Computed values

According to r²SCAN, LaAlNb2O8 (Cm) has a mean separation ⟨d⟩ between niobium and its 5 closest neighbors of 1.957 angstrom.